rev-vdW-DF2//r²SCAN+rVV10 gives the reaction NiCl2(N2H4)2* → NiCl2(N2H4)2(g) at the added Ni atom (originally bonded to 3 Ni) on Ni(111) with one atom added on the surface (A = 1.30 nm² per surface cell) (remark: not checked against measurements; a state may be metastable; another spin state is close in energy) an E_des(etch product) of 2.44 eV.
r²SCAN+rVV10 predicts that wurtzite GaN with Li on 2.08% of the cation sites and Hf on 4.17% of the cation sites (stress-free, one quasi-random Ga45Hf2LiN48 cell) has an average first-shell bond length of Li of 2.026 Å.